DFT results

Al7 Pd2 Y3 (space group R-3m)
functional: r2SCAN
absorption cross section per particle volume (C_abs/V) for a small sphere immersed in water, 400 to 700 nm: 13 μm²/μm³
absorption cross section per particle volume (C_abs/V) for a small sphere immersed in water, 700 to 1350 nm: 7.4 μm²/μm³

As1 Nb2 Ni1 (space group P21/m)
functional: r2SCAN
minimum Ni–As interatomic distance: 2.30 Å
minimum Nb–Ni interatomic distance: 2.60 Å

Mn2 Pd1 Rh9 (space group P4/mmm)
functional: r2SCAN
formation energy from the elements: -0.12 eV per atom

C4H14N2O7S2Zn (space group P-1)
functional: r2SCAN+rVV10
m_h* along [1−10]: 1.9 m_0
hole eff. mass (5° from [110]): 33 m_0

Au2 Hf1 Pd6 (space group C2/m)
functional: r2SCAN
minimum Hf–Pd interatomic distance: 2.74 Å
NN Pd–Pd separation: 2.74 Å
minimum Pd–Au interatomic distance: 2.76 Å

C12H10CdCl2N2O6 (space group P21/c)
functional: r2SCAN+rVV10
hull distance: 245 meV/atom
energy of cohesion: 4.91 eV per atom
density: 2.08 g cm⁻³

Al3 Br12 Pr1 (space group P3121)
functional: r2SCAN+rVV10
remark: 4f levels left out
band-gap shift per unit pressure: 73.6 meV/GPa
calculated ∂E_g/∂(ln V): -0.71 eV
calculated direct band gap deformation potential ∂E_g,dir/∂ln V: -0.70 eV
incompressibility K: 9.6 GPa

Ni5Pt7 (space group Pm)
functional: r2SCAN
average Bader charge of Ni: 0.37 e
average Bader charge of Pt: -0.27 e